Compound; Space group; Theory; Hill shear modulus [GPa]; VRH Young's modulus [GPa]; Elastic stiffness coefficient c11 [GPa]; Elastic stiffness coefficient c12 [GPa]; Elastic stiffness coefficient c44 [GPa]; Isotropic Poisson ratio (VRH)
CoNb₇; No. 229; PET-OMat-S (machine-learned potential); 32.38; 91.58; 260.7; 136.3; 20.24; 0.414